DFT results

sodium thorium arsenide Na2ThAs2 (P-3m1), at the lattice parameters of Na2ThP2 by HSE06 → bulk modulus B 66 GPa